compound & symmetry & case & functional & electronic DOS in a window of about ±0.2 eV centered on the Fermi energy [states/eV per atom] \\
\hline
intermetallic NbWMo$_2$ & #71 & (100) face, 7.9 Å thick layer & PBEsol & 1.125 \\
intermetallic CaAu$_4$Ag$_2$ & #139 & (101) face, 12.8 Å thick layer & r2SCAN & 0.293 \\